Calculations on Ni substituting for Hf in monoclinic HfO$_2$ (P2$_1$/c) (ground-state configuration in each charge state) with HSE06 hybrid DFT (remark: the spin is unsure; not checked against measurements) yield a (0/1−) CTL above the VBM of 1.00 eV, a pressure coefficient of the (0/-1) transition level relative to the valence band maximum of -3 meV/GPa and a pressure coefficient of E$_C$ − ε(0/-1) of 4 meV/GPa.
Calculations on the TiCl$_3$⁺ + NSi$_2$H$_6$ + 2e⁻ channel in electron ionization of gas-phase TiCl$_3$(NSi$_2$H$_6$) with PBE0-D3(BJ)//ωB97X-D3(BJ) (remark: not checked against measurements) yield a reaction threshold energy from thermochemistry at 0 K of 12.64 eV.
With ωB97M-V//r²SCAN+rVV10, we obtain for CO on Si(100)-(2×1) bearing a NH$_2$–H pair on every dimer in the same-side (non-alternating) arrangement along the row (undissociated, 0.85 molecules/nm²) (remark: not checked against measurements; at best metastable, as a reacted form is lower in r2SCAN+rVV10) a binding energy to the surface (negative if bound) of -0.15 eV.
With r2SCAN meta-GGA, we obtain for a Sn–N defect pair (Sn$_{\mathrm{In}}$–N$_{\mathrm{O}}$) in monoclinic InGaZnO$_4$ (P2/m) (q = 0 defect at the O position 1.94 Å from 1 Ga and 2.21–2.23 Å from 3 In and the In position 2.17–2.23 Å from 6 O, row-type Ga/Zn arrangement) (remark: such values missed their lab check) an initial-state O 1s core-level shift ΔE$_B$ with respect to the perfect crystal for the atom at 4.8 Å from the defect centre of -0.23 eV.